Calculated properties

Q: What does vdW-DF3-opt1 give for the (001) surface of Ir8W [I4/mmm, #139] (3.8 Å slab)?
A: The work function Φ is 5.76 eV.

Task: estimate the HSE06 result for the (100) surface of CaLa2Ni2 [Cmmm, #65] (8.3 Å slab) (remark: doubtful: the cells may differ in a second way, such as a distortion that only some of them made, so their differences needn't come from the stated change).
Answer: work function Φ 2.30 eV